Simulation summary

We ran DFT (PBEsol) on a (1 1 0) slab of Fe2CoPd3 (P4/mmm) (slab thickness = 5.6 Å) and found that its electronic density of states near the Fermi level (within about 0.2 eV) is 1.210 states/eV per atom and its maximum site-projected spin moment is 3.228 Bohr magnetons.
When Sc6SiS5 (C2/m) is calculated with DFT-LDA, the electronic density of states near the Fermi level (within about 0.4 eV) is 0.444 states/eV per atom.